Computed values

monoclinic C12H12FeN10O2 in P2_1/c
functional: r²SCAN+rVV10
hole mass (at 2° from a): 39 m_e

SrHf15O31 in P1
functional: r2SCAN meta-GGA
hole mass (at 6° from [1−1−1]): 5.6 m_e
hole mass (at 13° from [1−11]): 7.9 m_e
hole mass (at 6° from [110]): 14 m_e

monoclinic LiBa2Fe2N3 in C2/c
functional: r2SCAN meta-GGA
hole mass (at 7° from [10−1]): 0.38 m_e
hole mass (along b): 2.4 m_e
hole mass (at 8° from [101]): 9.3 m_e

NaScCr2O8·2H2O in C2/c
functional: r2SCAN meta-GGA
hole mass (along b): 2.9 m_e
hole mass (at 11° from a): 12 m_e
hole mass (at 11° from the normal to the ab plane): 33 m_e